* *TiNI2 → *TiNI + *I on the N/Ti-terminated TiN(100) facet: rev-vdW-DF2 (remark: this method puts whole depositions too far uphill) reaction energy with each species adsorbed separately 1.02 eV